Task: estimate the GGA-PBEsol result for diffusion of the pair of substitutional Ag and a vacancy on Si sites along the (211) twin boundary in C11b MoSi2 (remark: not checked against measurements).
Answer: E_m along [1-20] 2.30 eV, E_m along [21-5] 2.30 eV and lowest-direction migration energy relative to bulk 1.50 eV